First-principles data

Crystal  Case  Theory  Remark  Bader charge of C (ground state) [e]  Bader charge of C (with the core hole, counting its charge) [e]  Adsorbate's gain of Bader electrons with the core hole (which overstates the charge transfer)  Range of the initial-state C 1s shifts over the like atoms (highest less lowest) [eV]
a-InGaZnO4 with OH coverage of 6.9 nm⁻²  C atom (bonded to H and 2 C; one of 3 alike) of intact adsorbed MgCp2, surface coverage 0.86 nm⁻²  r²SCAN on r²SCAN+rVV10 geometries  one small patch, and a learned potential made the glass; the surface is metastable, as it has a lower form; partly dissociated, with a bond stretched by over 18%; a bond of the surface opens  -0.14  -1.25  0.21  0.29